Simulation summary

According to DFT-r2SCAN, Cᵢ× in YTa₂N₄ (space group Cmcm, no. 63) (42-atom supercell, elemental reference states) has a formation energy of 2.66 eV.